crystal & space group & system & method & remark & result & lab value \\
\hline
(110)-oriented Al$_3$ReNb$_4$ surface & I4/mcm, no. 140 & - & DFT-r2SCAN & - & WF 4.2 eV & - \\
In$_2$AgSbTe$_2$ & I$\bar{4}$m2, no. 119 & start: r²SCAN & G₀W₀@r²SCAN & - & smallest direct energy gap from single-shot GW with r²SCAN orbitals and eigenvalues 0.42 eV; offset of the smallest direct gap above the band gap in G0W0 starting from r2SCAN 0.00 eV & - \\
MgHfBi & I4/mmm & - & DFT-r2SCAN & - & magnetization M 0.0 μB per atom & - \\
(0001)-oriented FeZnLuO$_4$ surface & R3m, no. 160 & - & r²SCAN+U & may be polar & surface energy 1.4 J/m2 & - \\
VIn$_3$O$_6$ & Ia$\bar{3}$, no. 206 & - & DFT-HSE06 & - & calculated bandgap 2.2 eV & - \\
(11$\bar{2}$3)-oriented AuBaAs surface & P6$_3$/mmc, no. 194 & - & DFT-r2SCAN & - & surface energy 0.7 J/m2 & - \\
Al$_7$Sc$_8$MnF$_{48}$ & P$\bar{1}$, no. 2 & - & DFT-r2SCAN & the magnetic order is undecided & largest local moment 3.25 μB; μ$_{0M}$ 0.06 T; magnetic energy difference ΔE = E$_{other}$ − E$_{FM}$ (lowest-energy other order) 0.0 meV per magnetic atom & - \\
AlCdAsSe & Pca2$_1$, no. 29 & - & HSE06+D3 & - & atomic volume 24 Å3/atom & - \\
Nd2Zn2Te & R-3m & - & DFT-r2SCAN & - & atomic volume 26 Å3/atom & - \\
Pd$_2$Rh & P$\bar{3}$m1, no. 164 & - & DFT-r2SCAN & - & K$_0$ 189 GPa & - \\
ZrGa$_{16}$La$_7$O$_{36}$ & P1, no. 1 & - & DFT-r2SCAN & the magnetic order is undecided & largest local moment 0.08 μB; μ$_{0M}$ 0.02 T & - \\
Ruddlesden-Popper Fe$_2$Sr$_3$O$_6$ & - & - & r²SCAN+U & - & heat of formation -2.5 eV atom⁻¹ & formation enthalpy = -684.6 kcal/mol (298 K) \\
calcium tungsten oxide & I4$_1$/a, no. 88 & - & DFT-r2SCAN & - & calculated lowest direct bandgap 4.60 eV & - \\
(010)-oriented ordered Mg$_{0.5}$Cd$_{0.5}$Te surface & Pmn2$_1$, no. 31 & - & r²SCAN+rVV10 & - & EA (semi-local DFT) 3.85 eV; semilocal ionisation potential IP = E$_{vac}$ − E$_V$ 5.85 eV & - \\
RuTe2 & Pa-3 & - & DFT-HSE06 & - & calculated lowest direct bandgap 1.00 eV & - \\
MnTi$_2$ & I4/mmm, no. 139 & - & r²SCAN, for its lowest face & - & E$_{surf}$ 1.55 J/m2; Φ 3.65 eV & - \\
Tm2Co3Os & P63/mmc & - & revTPSS & 4f moments left out; the magnetic order is undecided & magnetization M 0.0 μB per atom & - \\
SnAg$_2$BaS$_4$ & I222, no. 23 & - & an optimally tuned hybrid (PBE-based) & - & tuned short-range Fock exchange fraction α 27.8 %; Wannier function spread (tuning orbital) 2.29 Å² & - \\
(11$\bar{2}$3)-oriented ordered HgTe$_{0.8}$S$_{0.2}$ surface & R3m, no. 160 & - & DFT-r2SCAN & - & surface energy 0.1 J/m2 & - \\
TbIrIn & P-62m & - & DFT-r2SCAN & 4f moments left out & magnetization M 0.0 μB per atom & - \\
La$_2$BaO$_4$ & Fd$\bar{3}$m, no. 227 & - & r²SCAN+rVV10 & - & calculated lowest direct bandgap 3.87 eV & - \\
SnMnI$_4$ & C2/m, no. 12 & - & r²SCAN+rVV10 & - & heat of formation -0.7 eV atom⁻¹ & - \\
Al$_4$GdNd$_3$O$_{12}$ & Pm, no. 6 & neutral O monovacancy & DFT-r2SCAN & 4f moments left out & total magnetic moment difference (cell with one vacancy minus perfect cell) 0.00 μB & - \\
Mo$_4$Ta & I4/mmm, no. 139 & - & DFT-r2SCAN & - & shear modulus G 122 GPa; modulus of elasticity 316 GPa & - \\